gaseous In(PH3)⁻, triplet, anion of: (phosphine)indium / ωB97M-V//ωB97X-D3(BJ) (remark: the singlet is spin-contaminated, so the true gap is probably about twice this) / electronic energy difference (singlet minus triplet) 0.11 eV
gaseous Te(iPr)⁺, triplet, cation of: isopropyltellurium / ωB97M-V//ωB97X-D3(BJ) (remark: the singlet is spin-contaminated, so the true gap is probably about twice this) / electronic energy difference (singlet minus triplet) 0.32 eV
gaseous Ni(OH)(acac), name: (acetylacetonato)(hydroxo)nickel / PBE0-D3(BJ)//ωB97X-D3(BJ) (remark: the singlet is spin-contaminated, so the true gap may differ much) / electronic energy difference (singlet minus triplet) 0.38 eV
gaseous TaOBr, name: bromooxotantalum / B2GP-PLYP-D3(BJ)//ωB97X-D3(BJ) (remark: the singlet is spin-contaminated, so the true gap may differ much; a ground state's spin is unsure) / electronic energy difference (singlet minus triplet) 0.01 eV
gaseous BN, name: boron mononitride / B2GP-PLYP-D3(BJ)//ωB97X-D3(BJ) (remark: the singlet is spin-contaminated, so the true gap is probably about twice this) / electronic energy difference (singlet minus triplet) 0.20 eV
gaseous As(NMe2), name: (dimethylamido)arsenic / PBE0-D3(BJ)//ωB97X-D3(BJ) (remark: the singlet is spin-contaminated, so the true gap may differ much; a ground state's spin is unsure) / electronic energy difference (singlet minus triplet) 0.05 eV
gaseous Mo(CO)(PMe3), name: carbonyl(trimethylphosphine)molybdenum / B2GP-PLYP-D3(BJ)//ωB97X-D3(BJ) (remark: the singlet is spin-contaminated, so the true gap is probably about twice this; spin-contaminated) / electronic energy difference (singlet minus triplet) 0.12 eV
gaseous Nb(NtBu)H2⁺, triplet, rearranged, cation of: (tert-butylimido)dihydridoniobium / r²SCAN-D4//ωB97X-D3(BJ) (remark: a ground state's spin is unsure) / electronic energy difference (singlet minus triplet) 0.06 eV
gaseous MoH(CO)2⁻, triplet, anion of: dicarbonylhydridomolybdenum / r²SCAN-D4//ωB97X-D3(BJ) (remark: a ground state's spin is unsure) / electronic energy difference (singlet minus triplet) -0.01 eV
gaseous PdBr⁺, triplet, cation of: palladium monobromide / B2GP-PLYP-D3(BJ)//ωB97X-D3(BJ) (remark: the singlet is spin-contaminated, so the true gap is probably about twice this) / electronic energy difference (singlet minus triplet) 0.10 eV
gaseous NI2⁻, triplet, in loosely held pieces, anion of: nitrogen diiodide / ωB97M-V//ωB97X-D3(BJ) / electronic energy difference (singlet minus triplet) 0.21 eV
gaseous NiI(NH2), name: amidoiodonickel / B2GP-PLYP-D3(BJ)//ωB97X-D3(BJ) (remark: the singlet is spin-contaminated, so the true gap is probably about twice this) / electronic energy difference (singlet minus triplet) 0.63 eV
gaseous Zr(MeCp)2, name: bis(methylcyclopentadienyl)zirconium / r²SCAN-D4//ωB97X-D3(BJ) (remark: the singlet is spin-contaminated, so the true gap is probably about twice this) / electronic energy difference (singlet minus triplet) 0.14 eV
gaseous NHBr⁺, triplet, cation of: bromohydridonitrogen / ωB97M-V//ωB97X-D3(BJ) (remark: the singlet is spin-contaminated, so the true gap may differ much; a ground state's spin is unsure) / electronic energy difference (singlet minus triplet) 0.04 eV
gaseous Ni(MeCp)2, name: bis(methylcyclopentadienyl)nickel / r²SCAN-D4//ωB97X-D3(BJ) (remark: the singlet is spin-contaminated, so the true gap is probably about twice this) / electronic energy difference (singlet minus triplet) 0.34 eV
gaseous ZrCl2I⁻, triplet, anion of: dichloroiodozirconium / PBE0-D3(BJ)//ωB97X-D3(BJ) (remark: the singlet is spin-contaminated, so the true gap may differ much; a ground state's spin is unsure) / electronic energy difference (singlet minus triplet) 0.14 eV
gaseous BMe(PH3), name: methyl(phosphine)boron / ωB97M-V//ωB97X-D3(BJ) (remark: a ground state's spin is unsure) / electronic energy difference (singlet minus triplet) 0.00 eV
gaseous MoFCl2⁺, triplet, cation of: dichlorofluoromolybdenum / B2GP-PLYP-D3(BJ)//ωB97X-D3(BJ) (remark: the singlet is spin-contaminated, so the true gap is probably about twice this) / electronic energy difference (singlet minus triplet) 0.27 eV
gaseous Mo(NtBu)Me⁺, triplet, cation of: (tert-butylimido)(methyl)molybdenum / PBE0-D3(BJ)//ωB97X-D3(BJ) (remark: the singlet is spin-contaminated, so the true gap is probably about twice this) / electronic energy difference (singlet minus triplet) 0.40 eV
gaseous RhMe, name: methylrhodium / ωB97M-V//ωB97X-D3(BJ) (remark: the singlet is spin-contaminated, so the true gap may differ much; a ground state's spin is unsure) / electronic energy difference (singlet minus triplet) 0.12 eV
gaseous RhFCl⁺, triplet, cation of: chlorofluororhodium / B2GP-PLYP-D3(BJ)//ωB97X-D3(BJ) (remark: the singlet is spin-contaminated, so the true gap is probably about twice this; a ground state's spin is unsure) / electronic energy difference (singlet minus triplet) 0.34 eV
gaseous P(OMe), name: methoxophosphorus / B2GP-PLYP-D3(BJ)//ωB97X-D3(BJ) (remark: the singlet is spin-contaminated, so the true gap is probably about twice this) / electronic energy difference (singlet minus triplet) 0.29 eV
gaseous MoCpBr2⁺, triplet, cation of: dibromo(cyclopentadienyl)molybdenum / B2GP-PLYP-D3(BJ)//ωB97X-D3(BJ) (remark: the singlet is spin-contaminated, so the true gap is probably about twice this) / electronic energy difference (singlet minus triplet) 0.18 eV
gaseous ZrEt⁻, triplet, anion of: ethylzirconium / ωB97M-V//ωB97X-D3(BJ) (remark: the singlet is spin-contaminated, so the true gap is probably about twice this) / electronic energy difference (singlet minus triplet) 0.28 eV